DFT results

YAl3C3 (P63/mmc), In substituting for Al (3-fold site), 1 in 18
functional: DFT (PBEsol)
substitution energy E_sub: 2.43 eV

monoclinic MnCo2Bi3S6 (C2/m, monoclinic)
functional: PET-OMat-S (machine-learned potential)
volume: 20.5 Å³ per atom

TaMn2Co3 (Cmmm)
functional: DFT (r2SCAN)
polycrystalline longitudinal elastic wave velocity vl: 5.743 km s⁻¹
shear sound speed (polycrystalline): 3.261 km s⁻¹
Debye characteristic temperature from elastic data: 462.3 K

tetragonal Ta5NbIn2 (I4/mmm, tetragonal)
functional: hybrid DFT (HSE06)
density of states within about 0.4 eV of the Fermi energy: 0.418 states/eV per atom
energy relative to the composition-weighted average of Ta3In and Nb3In in their P4/mmm forms: 0.570 meV atom⁻¹

trigonal Sr2PtIn6 (P-3m1, trigonal), (0001) surface, 12.6 Å film
functional: HISS+SOC
remark: doubtful: it includes the strain energy of another functional's geometry
surface energy γ: 0.80 J/m^2

monoclinic VIr8Ni2 (C2/m, monoclinic), (100) surface, 6.5 Å film
functional: DFT (PBEsol)
density of states within about 0.2 eV of the Fermi energy: 1.076 states/eV per atom

tetragonal Ca3AgIn2 (P4/mmm, tetragonal), (110) surface, 7.8 Å film
functional: rev-vdW-DF2
work function φ: 3.48 eV

monoclinic Sr2Ru3O8 (C2/m, monoclinic), (110) surface, 16.2 Å film
functional: hybrid DFT (HSE06)
electron affinity (EA): 3.02 eV